First-principles data

Compound & Symmetry & Case & Method & Remark & Highest Γ-point phonon frequency [cm-1] \\
\hline
Ni$_8$SnGe & C2/m & on the lattice of Pd8SnGe & DFT-PBEsol & without LO-TO splitting & 198 \\